PBEsol run on SrEuSb₂As₂ (space group Pm, #6) finished: theoretical density = 6.637 g/cm3, mean distance to the closest neighbouring atom = 2.897 Å, lattice parameter a = 4.348 Å, length of lattice vector b = 4.230 Å, cell length c = 8.861 Å, cell angle beta (conventional cell) = 103.7 °
r²SCAN run on InTi₃B₄ (space group Pmmm, #47) finished: theoretical density = 5.688 g/cm3, mean distance to the closest neighbouring atom = 2.074 Å, lattice parameter a = 3.048 Å, length of lattice vector b = 3.290 Å, cell length c = 8.782 Å, mean first-shell distance ⟨R⟩ for the Ti site = 2.376 Å